Simulation summary

At the DFT (LDA) level, CrAsS4 (C2/m) (started as C2/m (form 1)) shows a net magnetic moment μ of 0.50 μ_B/atom. According to mBEEF, tetragonal Zn2CoFeMn8 (I4/mmm, tetragonal) (remark: not the ground state; doubtful) has a net magnetic moment μ of 1.88 μ_B/atom. At the LDA+SOC level, hexagonal ferrous selenide (P63/mmc, hexagonal) shows a net magnetic moment μ of 0.75 μ_B/atom. At the DFT-r2SCAN level, orthorhombic NbVO4 (Cmm2, orthorhombic) (up-up-down magnetic order) shows a net magnetic moment μ of 0.11 μ_B/atom. At the DFT-HSE06 level, orthorhombic CoFeO4 (Imm2, orthorhombic) (lattice fixed to that of FeIrO4) shows a net magnetic moment μ of 0.17 μ_B/atom. According to DFT-r2SCAN, tetragonal CoAu2Nb (P4/mmm, tetragonal) (lattice fixed to that of NbIr2Co) has a net magnetic moment μ of 0.53 μ_B/atom. According to DFT-r2SCAN, Co3AgAl3 (I4mm) has a net magnetic moment μ of 0.64 μ_B/atom. According to DFT-PBEsol, VRuCu2 (P4/mmm) has a net magnetic moment μ of 0.02 μ_B/atom.